Calculated properties

| Crystal | Space group | Case | Method | Remark | Phonon-limited resistivity at 300 K [μΩ cm] |
|---|---|---|---|---|---|
| barium magnesium aluminum silicide BaMgAl2Si | Imm2 | - | r²SCAN | - | 53 |
| Ba-Mg-Ga compound BaMgGa3 | I-4m2 | - | GGA-PBEsol | - | 31 |
| tantalum niobium carbide Ta3NbC2 | Pm | - | r²SCAN | - | 16 |
| B2 PdIn | - | - | r²SCAN | - | 10 |
| Ti-Ga compound Ti3Ga | Pm-3n | - | GGA-PBEsol | - | 67 |
| Rh-Pd compound RhPd3 | I4/mmm | on the lattice of RhCu3 | r²SCAN | - | 7 |
| WN (tungsten mononitride) | P6_3mc | - | GGA-PBEsol | - | 49 |
| CaCd3 | Pm-3m | - | GGA-PBEsol | doubtful | 16 |